compound & system & method & remark & length of the new Hf-F bond in the product [Å] & length of the new N-Hf bond in the product [Å] \\
\hline
amorphous HfO$_2$ with a surface F density of 6.7 nm⁻² & reaction Hf(NMe2)4 → Hf(NMe2)3* + NMe2* (Hf(NMe2)4 = tetrakis(dimethylamido)hafnium), slab cell with a surface area of 1.19 nm² & r²SCAN+rVV10 & one patch of a glass that a learned potential made; the slab has a lower form & 2.16 & 2.17 \\